| compound | symmetry | case | method | remark | result |
|---|---|---|---|---|---|
| an O vacancy in amorphous In-Ga-Zn oxide (In:Ga:Zn = 2:1:3) | - | 27 sampled sites that can trap electrons, Fermi level at the conduction band minimum | DD-PBE0 | a learned potential made the glass; not checked against measurements | sites stable in the 0 charge state, as a share of all sites 63 %; sites stable in the +2 charge state, as a share of all sites 37 % |
| the aqueous oxidation of the Ge-H bond of GeH(GeH3)2-H (a cluster model of germanium) by H2O2 with H3O⁺ | - | 3 further explicit waters, etchant at 1 mol/L, its parts already together, one-step oxidation | LC-ωPBE-D3(BJ)/SMD//B3LYP-D4 | this method missed its lab check | ΔG$_{RC}$ relative to isolated reactants (T = 25 °C) 16.2 kJ/mol; Gibbs energy of the transition state relative to the separated reactants (Ge-O forms, H-O forms, Ge-H breaks, O-O breaks and H transfer, 25 °C) 141.2 kJ/mol; relative free energy of the product complex (PC) at 25 °C, with the sum of the isolated reactants set to zero -357.5 kJ/mol |
| the Σ33 (441)[1-10] symmetric tilt grain boundary in bcc Ta | - | - | LAK + Landauer transport | the same calculation in r2SCAN missed its lab check; may depend on the cell's size | Sharvin-corrected specific resistance 0.847 fΩ m²; 1 − T̄ (T̄ = mean electron transmission probability) 57.9 %; G/A (Landauer) 0.6843 ×10¹⁵ S/m² |
| wurtzite AlN co-doped with Sr (8.33% of cation sites) and Sn (8.33% of cation sites) | - | stress-free, one quasi-random Al40Sr4Sn4N48 cell | DFT-r2SCAN | the same calculation in r2SCAN+rVV10 missed its lab check | piezoelectric coupling coefficient k$_{t}$^2 4.9 % |
| Si-H bond cleavage in SiH(SiH$_{3}$)$_{2}$-H (Si cluster model) by aqueous F⁻ | - | 1 further explicit water, etchant at 1 mol/L, associative path | ωB97M-V/SMD//B3LYP-D4 | this method missed its lab check; with so few waters the separated reactants lie too high, so the etchant seems too reactive | gas-phase electronic energy component of the Gibbs free energy of activation at 25 °C 20.5 kJ/mol; implicit-solvent correction to the activation free energy at 25 °C 37.7 kJ/mol; zero-point energy contribution to the Gibbs free energy of activation at 25 °C -20.9 kJ/mol; thermal enthalpy contribution to ΔG‡ at 25 °C 4.5 kJ/mol; entropy term (-TΔS) of the free energy barrier at 25 °C 30.3 kJ/mol |
| reaction AlH(N(CH3)2)2* → AlH(N(CH3)2)* + N(CH3)2* on Al-terminated Al3Ti(110) | - | - | optB88-vdW//rev-vdW-DF2 | the same calculation in rev-vdW-DF2 missed its lab check | E$_{TS}$ − E$_{IS}$, with the adsorbed reactant as initial state 1.03 eV; transition-state energy relative to the gas-phase reactant -1.77 eV |
| an adlayer of CN on Mo(111) | - | 1.2 nm² cell | optB88-vdW//rev-vdW-DF2 | the surface itself rearranges | ΔE$_{f}$ per adsorbate at θ = 11.6 nm⁻² (ref. CH$_{4}$(g), NH$_{3}$(g), H$_{2}$(g)) 1.53 eV; ΔE$_{f}$ per adsorbate at θ = 15.0 nm⁻² (ref. CH$_{4}$(g), NH$_{3}$(g), H$_{2}$(g)) 1.82 eV |
| Si | Fd-3m, #227 | intrinsic stacking fault (ISF) on (111) | PBEsol on r2SCAN geometries | - | fault energy per unit area 34.5 mJ/m² |
| Cu(111) (clean surface) | - | N atom (bonded to 2 H and C, and to Cu of the surface) of intact adsorbed BuNH2, coverage 1.14 per nm² | PBEsol ΔSCF on r2SCAN+rVV10 geometries | not checked against measurements | core-level N 1s binding-energy shift (relative to N bonded to 2 H and C in gaseous BuNH2, after adding the adsorbate-free surface's work function) -0.13 eV |
| amorphous InGaZnO4 | - | Ga atom (bonded to 4 O; 3.92 Å from the defect) at interstitial H (charge -1; as a hydroxyl; nearest metals Ga at 2.4 Å, Ga at 2.6 Å, Zn at 2.9 Å, In at 2.9 Å and Zn at 3.0 Å) | HSE06 on r2SCAN geometries | such values missed their lab check; a learned potential made the glass; it may ionize in a larger cell; metals trap two of the electrons, and in HSE06 such forms are almost never as stable as charge +1; includes a lasting rearrangement of the glass | ⁷¹Ga quadrupolar coupling constant C_Q 13.9 MHz |
| the reaction CH3N* → CH3* + N* on Mo/N-terminated β-Mo2N(001) | - | - | harmonic transition-state theory on optB88-vdW//rev-vdW-DF2 | the same calculation in rev-vdW-DF2 missed its lab check on barriers | log10 of the forward rate constant in s⁻¹ at 200 °C 2.0; log10 of the forward rate constant in s⁻¹ at 300 °C 3.8; log10 of the forward rate constant in s⁻¹ at 400 °C 5.1; base-10 logarithm of the per-site reverse rate constant in s⁻¹ at 300 °C and unit coverages 0.6 |
| gaseous Sb(vinyl)3 | - | name: trivinylantimony | ωB97X-D3(BJ) | - | ZPVE 3.449 eV |